DFT results

Q: What does vdW-DF-cx give for FeLaSi (P4/nmm, no. 129) (-4.5% strain applied along the [001] axis)?
A: The lowest optical phonon at the zone centre (negative if imaginary) is 102.5 cm⁻¹.

Q: What does Stillinger-Weber (force field) give for CdSeTeZn (R3m, no. 160)?
A: The lowest optical phonon at the zone centre (negative if imaginary) is 69.00 cm⁻¹.

Task: estimate the DFT-PBEsol result for PbS2Sn (P4/mmm, no. 123) (shear strain of +4.5% between the [110] and [001] directions).
Answer: lowest optical phonon at the zone centre (negative if imaginary) -89.05 cm⁻¹

Q: What does GFN1-xTB (tight binding) give for GaInN2 (P-4m2, no. 115) (under biaxial strain of -3% in the (001) plane)?
A: The lowest optical phonon at the zone centre (negative if imaginary) is 101.7 cm⁻¹.

Q: What does PBE+D3(BJ) give for Ga3InS2Se2 (P3m1, no. 156) (under 1.5 GPa)?
A: The lowest optical phonon at the zone centre (negative if imaginary) is 25.47 cm⁻¹.

Task: estimate the DFT (LDA) result for PtSiZr (F-43m, no. 216) ((001)-plane biaxial strain: -1.5%, cell clamped out of plane).
Answer: lowest optical phonon at the zone centre (negative if imaginary) 230.2 cm⁻¹

Task: estimate the MACE-MPA-0 (machine-learned potential) result for Bi3Ga2SbTl2 (Pm, no. 6).
Answer: lowest optical phonon at the zone centre (negative if imaginary) 20.03 cm⁻¹

Q: What does DFT-PBEsol give for half-Heusler zirconium nickel tin (F-43m, no. 216) (under biaxial strain of -2% in the (001) plane)?
A: The lowest optical phonon at the zone centre (negative if imaginary) is 191.9 cm⁻¹.

Q: What does DFT-PBE give for InN4Sc3 (C2/m, no. 12) (under 6 GPa)?
A: The lowest optical phonon at the zone centre (negative if imaginary) is 137.5 cm⁻¹, the mean electronic relative permittivity is 9.593 and the long-wavelength refractive index (mean over directions) is 3.097.

Task: estimate the SevenNet-0+D3(BJ) (machine-learned potential) result for BO4Sb (I-4, no. 82).
Answer: lowest optical phonon at the zone centre (negative if imaginary) 156.3 cm⁻¹

Q: What does DFT-PBEsol give for γ-CuTi-type AgZr (under biaxial strain of -1.5% in the (100) plane)?
A: The lowest optical phonon at the zone centre (negative if imaginary) is 128.6 cm⁻¹.

Task: estimate the PET-MAD-S 1.6 (machine-learned potential) result for Cs2ZrF4Cl2 (P4/mmm) (remark: doubtful: it relaxed to a cell whose proportions differ from the given one's by over 8%).
Answer: lowest optical phonon at the zone centre (negative if imaginary) 29.97 cm⁻¹

Task: estimate the DFT-PBEsol result for Li2NbO6Ta (C2, no. 5).
Answer: lowest optical phonon at the zone centre (negative if imaginary) 67.94 cm⁻¹

Q: What does DFT-PBE give for 3C-silicon carbide (under biaxial strain of +2% in the (001) plane)?
A: The lowest optical phonon at the zone centre (negative if imaginary) is 751.1 cm⁻¹.

Q: What does MACE-MPA-0 (machine-learned potential) give for C2GeO6 (C222, no. 21)?
A: The lowest optical phonon at the zone centre (negative if imaginary) is -340.4 cm⁻¹.

Q: What does MACE-MPA-0 (machine-learned potential) give for Al2NbTi (Pmmm, no. 47) (in the unit cell of TiWAl2)?
A: The lowest optical phonon at the zone centre (negative if imaginary) is 123.7 cm⁻¹.